trigonal cesium platinum carbide (Cs2PtC2) (#164) by r²SCAN → vibrational Helmholtz free energy at 50 K 53 meV atom⁻¹, vibrational Helmholtz free energy at 100 K 45 meV atom⁻¹, vibrational Helmholtz free energy at 200 K 19 meV atom⁻¹, vibrational Helmholtz free energy at 298 K -17 meV atom⁻¹, vibrational Helmholtz free energy at 600 K -167 meV atom⁻¹, vibrational Helmholtz free energy at 1000 K -420 meV atom⁻¹
bridgmanite (MgSiO3) (Pnma) by r²SCAN → vibrational Helmholtz free energy at 50 K 90 meV atom⁻¹, vibrational Helmholtz free energy at 100 K 90 meV atom⁻¹, vibrational Helmholtz free energy at 200 K 86 meV atom⁻¹, vibrational Helmholtz free energy at 298 K 78 meV atom⁻¹, vibrational Helmholtz free energy at 600 K 19 meV atom⁻¹, vibrational Helmholtz free energy at 1000 K -110 meV atom⁻¹
tetragonal samarium magnesium germanide (Sm2MgGe2) (#127) by r²SCAN → vibrational Helmholtz free energy at 50 K 26 meV atom⁻¹, vibrational Helmholtz free energy at 100 K 22 meV atom⁻¹, vibrational Helmholtz free energy at 200 K 1 meV atom⁻¹, vibrational Helmholtz free energy at 298 K -32 meV atom⁻¹, vibrational Helmholtz free energy at 600 K -175 meV atom⁻¹, vibrational Helmholtz free energy at 1000 K -425 meV atom⁻¹
tetragonal NaLi3GeO4 (#88) by r²SCAN → vibrational Helmholtz free energy at 50 K 72 meV atom⁻¹, vibrational Helmholtz free energy at 100 K 71 meV atom⁻¹, vibrational Helmholtz free energy at 200 K 63 meV atom⁻¹, vibrational Helmholtz free energy at 298 K 48 meV atom⁻¹, vibrational Helmholtz free energy at 600 K -33 meV atom⁻¹, vibrational Helmholtz free energy at 1000 K -194 meV atom⁻¹